Simulation summary

* Cd2BeTe3 [Cmc21], on the lattice of BeHg2Te3: r²SCAN average distance from each atom to its closest neighbor 2.583 Å, average of the 4 shortest interatomic distances from the Cd site 2.839 Å
* AgNi2Fe [P4/mmm], on the lattice of FePd2Ag: GGA-PBEsol average distance from each atom to its closest neighbor 2.571 Å, average of the 12 shortest interatomic distances from the Ni site 2.736 Å
* CaAl2As2 [R-3m], +3.6% shear strain between [1-100] and [11-20]: HSE average distance from each atom to its closest neighbor 2.590 Å, shortest Ca nearest-neighbour distance 2.972 Å, longest Ca bond length in the first coordination shell 3.040 Å
* In5Cu [P4/mmm], -4.5% biaxial strain in the (100) plane, other dimensions held: r²SCAN average distance from each atom to its closest neighbor 2.914 Å, shortest In nearest-neighbour distance 2.771 Å, longest In bond length in the first coordination shell 3.278 Å
* La4SbP2Se [P2/m], on the lattice of La4AsP2Se: r²SCAN average distance from each atom to its closest neighbor 3.010 Å, average of the 6 shortest interatomic distances from the Sb site 3.142 Å
* MnRbC3N3 [Fm-3m], on the lattice of CsMnC3N3: GGA-PBEsol average distance from each atom to its closest neighbor 1.573 Å, average of the 24 shortest interatomic distances from the Rb site 3.572 Å
* InLiCs2Cl6 [Fm-3m], on the lattice of Cs2LiFeCl6: r²SCAN average distance from each atom to its closest neighbor 2.733 Å, average of the 6 shortest interatomic distances from the In site 2.518 Å
* Al3Cu2CoTaScLi [Pm], +1.6% biaxial strain in the (001) plane, other dimensions held: r²SCAN average distance from each atom to its closest neighbor 2.495 Å, shortest Li nearest-neighbour distance 2.680 Å, longest Li bond length in the first coordination shell 3.034 Å
* FeSe4 [C2/m], on the lattice of RuSe4: r²SCAN average distance from each atom to its closest neighbor 2.392 Å, average of the 6 shortest interatomic distances from the Fe site 2.421 Å
* TiGeO4 [I-4], on the lattice of SiGeO4: HSE (remark: doubtful: two programs disagree under PBEsol) average distance from each atom to its closest neighbor 1.741 Å
* CuPdAsO [P4/nmm], +1.5% biaxial strain in the (001) plane, other dimensions held: r²SCAN average distance from each atom to its closest neighbor 2.241 Å, shortest O nearest-neighbour distance 2.006 Å, longest O bond length in the first coordination shell 2.006 Å
* ZnCd5S2Te4 [Cm], +3% biaxial strain in the (001) plane, other dimensions held: HSE average distance from each atom to its closest neighbor 2.668 Å, shortest Zn nearest-neighbour distance 2.403 Å, longest Zn bond length in the first coordination shell 2.403 Å
* BiAgRb2F6 [Fm-3m], on the lattice of Rb2AgYF6: HSE average distance from each atom to its closest neighbor 2.445 Å, average of the 6 shortest interatomic distances from the Bi site 2.226 Å
* Pd2Rh7Ni [C2], +1.6% biaxial strain in the (001) plane, other dimensions held: GGA-PBEsol average distance from each atom to its closest neighbor 2.646 Å, shortest Ni nearest-neighbour distance 2.638 Å, longest Ni bond length in the first coordination shell 2.705 Å
* MgCs2Ge [Cmcm], on the lattice of Cs2MgPb: r²SCAN average distance from each atom to its closest neighbor 3.373 Å, average of the 2 shortest interatomic distances from the Ge site 2.645 Å
* B7N3P3As [Imm2], +2.4% uniaxial strain along [001], other dimensions held: r²SCAN average distance from each atom to its closest neighbor 1.806 Å, shortest B nearest-neighbour distance 1.710 Å, longest B bond length in the first coordination shell 1.980 Å
* Pt2FeB [Pnma], on the lattice of FeCo2B: GGA-PBEsol average distance from each atom to its closest neighbor 1.978 Å, average of the 2 shortest interatomic distances from the Pt site 2.086 Å
* Cu11Ir [P-62m], +3% biaxial strain in the (11-20) plane, other dimensions held: r²SCAN average distance from each atom to its closest neighbor 2.564 Å, shortest Ir nearest-neighbour distance 2.577 Å, longest Ir bond length in the first coordination shell 2.647 Å
* Pt2SnO6 [C2/m], +4.5% shear strain between [001] and [010]: HSE06+D3 average distance from each atom to its closest neighbor 2.015 Å, shortest O nearest-neighbour distance 2.008 Å, longest O bond length in the first coordination shell 2.099 Å
* Fe (iron) [Fm-3m], +1.5% uniaxial strain along [111], other dimensions held: GGA-PBEsol average distance from each atom to its closest neighbor 2.410 Å, shortest Fe nearest-neighbour distance 2.410 Å, longest Fe bond length in the first coordination shell 2.434 Å
* Nb2ScO6 [P21], +2% uniaxial strain along [100], other dimensions held: r²SCAN average distance from each atom to its closest neighbor 1.995 Å, shortest Nb nearest-neighbour distance 1.934 Å, longest Nb bond length in the first coordination shell 2.093 Å
* SrHg4As2 [R-3m], -2.4% uniaxial strain along [11-20], other dimensions held: r²SCAN average distance from each atom to its closest neighbor 2.913 Å, shortest As nearest-neighbour distance 2.835 Å, longest As bond length in the first coordination shell 3.603 Å
* Ti2P [Pnma], on the lattice of V2P: GGA-PBEsol average distance from each atom to its closest neighbor 2.359 Å, mean first-shell distance at the Ti site 2.685 Å
* HfRhCuZn [I-4m2], on the lattice of HfRhPtZn: r²SCAN average distance from each atom to its closest neighbor 2.748 Å, average of the 12 shortest interatomic distances from the Cu site 2.809 Å
* Co2Zr2HfSc2 [P1], +2% uniaxial strain along [100], other dimensions held: r²SCAN average distance from each atom to its closest neighbor 2.587 Å, shortest Zr nearest-neighbour distance 2.520 Å, longest Zr bond length in the first coordination shell 2.796 Å
* FeGa2BiO6 [R3], on the lattice of BiIn2FeO6: HSE average distance from each atom to its closest neighbor 1.924 Å, average of the 6 shortest interatomic distances from the Ga site 2.237 Å
* TiCaAs2O8 [C2/m], on the lattice of CaTiP2O8: HSE average distance from each atom to its closest neighbor 1.742 Å, average of the 4 shortest interatomic distances from the As site 1.677 Å
* Cu2O [Pn-3m], +6.75% shear strain between [110] and [001]: HSE average distance from each atom to its closest neighbor 1.853 Å, shortest O nearest-neighbour distance 1.848 Å, longest O bond length in the first coordination shell 1.863 Å
* ZnHgMg3S5 [R3m], +1.5% biaxial strain in the (11-20) plane, other dimensions held: HSE average distance from each atom to its closest neighbor 2.454 Å, shortest Mg nearest-neighbour distance 2.462 Å, longest Mg bond length in the first coordination shell 2.483 Å
* Co2TiP2 [I4/mmm], on the lattice of ZrCo2P2: GGA-PBEsol average distance from each atom to its closest neighbor 2.317 Å, average of the 16 shortest interatomic distances from the Ti site 2.886 Å
* Ga5InB2P8 [R3m], on the lattice of InGa5B2As8: r²SCAN average distance from each atom to its closest neighbor 2.310 Å, mean first-shell distance at the P site 2.396 Å
* NbZr5C5 [C2/m], +1.5% uniaxial strain along [001], other dimensions held: r²SCAN average distance from each atom to its closest neighbor 2.288 Å, shortest C nearest-neighbour distance 2.256 Å, longest C bond length in the first coordination shell 2.391 Å